Simulation summary

* LiEuCl3 [R3c]: DFT (PBEsol) f → unoccupied band transition energy within Hubbard-I 3.2 eV
* orthorhombic Eu$_{3}$Mg [Immm]: DFT (PBEsol) f → unoccupied band transition energy within Hubbard-I 0.9 eV
* trigonal EuGeTaO$_{6}$ [P312]: DFT (PBEsol) f → unoccupied band transition energy within Hubbard-I 8.3 eV
* hexagonal SmZnSi [P6$_{3}$/mmc]: DFT (PBEsol) f → unoccupied band transition energy within Hubbard-I 5.2 eV
* trigonal Eu$_{2}$O$_{2}$S [P$\bar{3}$m1]: DFT (PBEsol) f → unoccupied band transition energy within Hubbard-I 7.8 eV
* rhombohedral Ce$_{2}$Ir$_{5}$B$_{2}$ [R$\bar{3}$m]: DFT (PBEsol) f → unoccupied band transition energy within Hubbard-I 1.0 eV
* YbZrF6 [Fm-3m]: DFT (PBEsol) f → unoccupied band transition energy within Hubbard-I 2.9 eV
* rhombohedral U$_{2}$AsP [R$\bar{3}$m]: DFT (PBEsol) f → unoccupied band transition energy within Hubbard-I 3.7 eV
* orthorhombic CaEu$_{3}$Se$_{4}$ [Cmmm]: DFT (PBEsol) f → unoccupied band transition energy within Hubbard-I 1.6 eV
* orthorhombic YbOCl [Pmmn]: DFT (PBEsol) f → unoccupied band transition energy within Hubbard-I 7.8 eV
* tetragonal EuOCl [P4/nmm]: DFT (PBEsol) f → unoccupied band transition energy within Hubbard-I 8.0 eV
* Yb2O3 [C2/m]: DFT (PBEsol) f → unoccupied band transition energy within Hubbard-I 7.1 eV
* monoclinic LiYbSi$_{2}$O$_{6}$ [C2/c]: DFT (PBEsol) f → unoccupied band transition energy within Hubbard-I 8.0 eV